Calculated properties

At the r²SCAN level, In₂Au₆SnSb [Pmm2, #25] (remark: doubtful) shows an energy of mixing from InAu3Sn and InAu3Sb in the Pmmn structure of -2.480 meV/atom.

At the PBEsol level, a neutral Zr vacancy (V_Zr) (site 1 of 2) in Zr₂GaN [R3m, #160] (28-site supercell, all Δμ = 0 relative to the elemental phases) shows a defect formation energy of 3.75 eV.

According to rVV10, HfPt₄S₄Se₆ [C2/m, #12] has a density of states within about 0.4 eV of the Fermi level of 0.164 states/eV per atom.

At the r²SCAN level, Au₃Ag₂ [P4/m, #83] shows a density of states within about 0.2 eV of the Fermi level of 0.242 states/eV per atom.